Computed values

We ran GGA-PBE on LuSF [Pnma, No. 62] and found that its ΔE_f is -2.9 eV per atom.